Task: estimate the r²SCAN result for LaLuTa2N4O2 (Fmm2) (remark: doubtful: the cell and its end members may not have kept one structure).
Answer: formation energy referenced to the Fmmm phases of LaTaN$_{2}$O and LuTaN$_{2}$O 2.019 meV atom⁻¹